{"compound": "aniline adsorbed on bare θ-TaN(0001), ending in Ta", "system": "coverage 1.12 per nm², intact", "method": "r2SCAN+rVV10", "remark": "the surface is metastable, as it has a lower form", "shortest bond from adsorbate C to surface Ta [Å]": 2.11, "shortest bond from adsorbate H to surface Ta [Å]": 2.28, "shortest bond from adsorbate N to surface Ta [Å]": 2.27, "largest change in C-C bond length on adsorption [Å]": 0.142, "largest change in C-N bond length on adsorption [Å]": 0.069, "largest change in C-H bond length on adsorption [Å]": 0.038}
{"compound": "CH3NCH2* on Al-terminated Al3Ta(110)", "method": "rev-vdW-DF2", "shortest bond from adsorbate C to surface Ta [Å]": 2.43, "shortest bond from adsorbate N to surface Al [Å]": 1.94, "longest C-H bond length within the adsorbate [Å]": 1.11, "longest C-N bond length within the adsorbate [Å]": 1.50}
{"compound": "pyridine adsorbed on bare Ta(110)", "system": "coverage 0.81 per nm², intact", "method": "r2SCAN+rVV10", "shortest bond from adsorbate C to surface Ta [Å]": 2.27, "shortest bond from adsorbate N to surface Ta [Å]": 2.04, "largest change in C-N bond length on adsorption [Å]": 0.118, "largest change in C-C bond length on adsorption [Å]": 0.113, "largest change in C-H bond length on adsorption [Å]": 0.019}
{"compound": "Cp adsorbed on Si-terminated TaSi2(10-12)", "method": "rev-vdW-DF2", "shortest bond from adsorbate C to surface Ta [Å]": 2.62, "shortest bond from adsorbate C to surface Si [Å]": 1.95, "longest C-C bond length within the adsorbate [Å]": 1.50}